SnSiO4 (Pmmm) by HSE06 -> mass per unit volume 5.842 g cm⁻³, mean nearest-neighbour (NN) spacing 1.869 angstrom, a-axis lattice constant 2.931 angstrom, b lattice parameter 6.337 angstrom, unit-cell parameter c 6.452 angstrom, mean distance between the silicon site and the 6 closest atoms 1.878 angstrom
InAlTe3 (No. 155) by r²SCAN -> mass per unit volume 5.836 g cm⁻³, mean nearest-neighbour (NN) spacing 2.837 angstrom, a-axis lattice constant 7.266 angstrom, unit-cell parameter c 19.59 angstrom, mean distance between the tellurium site and the 4 closest atoms 2.904 angstrom